Calculations on cubic ZnTe(110) on a tetragonal CdSnP$_2$(110) substrate, lattice match 2 with HSE06 (remark: not checked against measurements) yield a valence offset (film less substrate) of 0.27 eV and a conduction offset (film less substrate) of 1.11 eV.

Calculations on trigonal GeO$_2$(10-10) on a hexagonal CuAlO$_2$(11-20) substrate with r²SCAN+rVV10 with HSE06 band edges yield a valence offset (film less substrate) of -2.87 eV and a conduction offset (film less substrate) of -0.94 eV.

Calculations on tetragonal Rb$_2$HgO$_2$(101) on a tetragonal YVO$_4$(100) substrate with r²SCAN+rVV10 with HSE06 band edges yield a valence offset (film less substrate) of 2.32 eV and a conduction offset (film less substrate) of 1.26 eV.

Calculations on Pnnm OsAs2(101) on P4/nmm PrOCl(001) with r²SCAN+rVV10 with HSE06 band edges (remark: 4f levels left out) yield a valence offset (film less substrate) of 3.03 eV and a conduction offset (film less substrate) of -1.61 eV.

Calculations on monoclinic ZrO$_2$(110) on an orthorhombic BaGeO$_3$(001) substrate with r²SCAN+rVV10 with HSE06 band edges yield a valence offset (film less substrate) of 1.16 eV and a conduction offset (film less substrate) of 0.86 eV.

Calculations on tetragonal InGaSb$_2$(100) [zincblende (110)] on a cubic La$_2$Hf$_2$O$_7$(110) substrate with r²SCAN+rVV10 with HSE06 band edges yield a valence offset (film less substrate) of 3.49 eV and a conduction offset (film less substrate) of -2.30 eV.

Calculations on orthorhombic ZrO$_2$(110) on a monoclinic SrBi$_2$O$_4$(100) substrate with r²SCAN+rVV10 with HSE06 band edges yield a valence offset (film less substrate) of -0.40 eV and a conduction offset (film less substrate) of 1.57 eV.

Calculations on orthorhombic Sr$_2$Ge(010) on an orthorhombic SrSi$_6$N$_8$(010) substrate with r²SCAN+rVV10 with HSE06 band edges yield a valence offset (film less substrate) of 1.83 eV and a conduction offset (film less substrate) of -1.82 eV.

Calculations on monoclinic LuNbO$_4$(110) on an orthorhombic Bi$_2$Al$_4$O$_9$(010) substrate with r²SCAN+rVV10 with HSE06 band edges yield a valence offset (film less substrate) of -0.38 eV and a conduction offset (film less substrate) of 0.97 eV.

With r²SCAN+rVV10 with HSE06 band edges, we obtain for tetragonal Ag$_2$ZnSnS$_4$(001) on a tetragonal Sr$_2$ZnN$_2$(001) substrate a valence offset (film less substrate) of -1.16 eV and a conduction offset (film less substrate) of -1.45 eV.

Calculations on P21/m HfSe3(001) on Pna21 MgGeN2(010) with r²SCAN+rVV10 with HSE06 band edges yield a valence offset (film less substrate) of 0.69 eV and a conduction offset (film less substrate) of -2.65 eV.

With r²SCAN+rVV10 with HSE06 band edges, we obtain for Pna21 CdP2(100) on P-4m2 AlInP2(112) [zincblende (110)] a valence offset (film less substrate) of -0.02 eV and a conduction offset (film less substrate) of -0.09 eV.

Calculations on cubic RbH(110) on a HfO$_2$(110) (Pca2$_1$) substrate with r²SCAN+rVV10 with HSE06 band edges yield a valence offset (film less substrate) of 1.60 eV and a conduction offset (film less substrate) of -0.54 eV.

With r²SCAN+rVV10 with HSE06 band edges, we obtain for cubic Li$_2$S(111) on a tetragonal Ag$_2$BaGeS$_4$(100) substrate a valence offset (film less substrate) of -0.49 eV and a conduction offset (film less substrate) of 2.21 eV.

With r²SCAN+rVV10 with HSE06 band edges, we obtain for cubic SiGe(110) on a cubic Dy$_2$O$_3$(110) substrate (remark: 4f levels left out) a valence offset (film less substrate) of 3.56 eV and a conduction offset (film less substrate) of -0.93 eV.

Calculations on Pm-3m BaZrO3(110) on F-43m ZnTe(110) with r²SCAN+rVV10 with HSE06 band edges yield a valence offset (film less substrate) of -3.23 eV and a conduction offset (film less substrate) of -0.58 eV.

Measurements on the interface of Ge with ZrO2 find a valence band offset of 3.36 eV (in size, XPS) and a conduction band offset of 1.79 eV (ZrO2's edge is the higher, film, oxide grown by PLD, XPS). With r²SCAN+rVV10 with HSE06 band edges, we obtain for tetragonal ZrO$_2$(001) on a cubic Ge(100) substrate a valence offset (film less substrate) of -4.45 eV and a conduction offset (film less substrate) of 0.57 eV.

With r²SCAN+rVV10 with HSE06 band edges, we obtain for cubic DyNiSb(110) on an orthorhombic Sr$_2$PdO$_3$(001) substrate (remark: 4f levels left out) a valence offset (film less substrate) of 1.57 eV and a conduction offset (film less substrate) of -0.03 eV.

With r²SCAN+rVV10 with HSE06 band edges, we obtain for Pnma GdGaO3(100) on Fm-3m CeO2(110) (remark: 4f levels left out) a valence offset (film less substrate) of -1.20 eV and a conduction offset (film less substrate) of 1.15 eV.

Calculations on triclinic In$_4$Sn$_3$O$_{12}$(001) on an orthorhombic BeO$_2$H$_2$(101) substrate with r²SCAN+rVV10 with HSE06 band edges yield a valence offset (film less substrate) of 0.41 eV and a conduction offset (film less substrate) of -4.41 eV.

With r²SCAN+rVV10 with HSE06 band edges, we obtain for P63/mmc Na3As(0001) on P21/c Ba2Bi2O5(10-1) a valence offset (film less substrate) of 2.16 eV and a conduction offset (film less substrate) of 0.15 eV.

Calculations on orthorhombic InGaN$_2$(010) [wurtzite (10-10)] on a cubic CdO(100) substrate with r²SCAN+rVV10 with HSE06 band edges yield a valence offset (film less substrate) of 0.93 eV and a conduction offset (film less substrate) of 1.65 eV.

Calculations on P63mc AlN(0001)A on P63/mmc Sc2O2S(0001) with r²SCAN+rVV10 with HSE06 band edges yield a valence offset (film less substrate) of -1.50 eV and a conduction offset (film less substrate) of 0.90 eV.

With r²SCAN+rVV10 with HSE06 band edges, we obtain for trigonal Si$_3$N$_4$(10-10) on a tetragonal Na$_4$OI$_2$(001) substrate a valence offset (film less substrate) of -0.29 eV and a conduction offset (film less substrate) of 2.13 eV.